Calculated properties

SrRu₄As₁₂ skutterudite by r²SCAN => volume 18.4 Å3/atom
Na2Cu2US4 (space group C2/m) by r²SCAN => volume 20.0 Å3/atom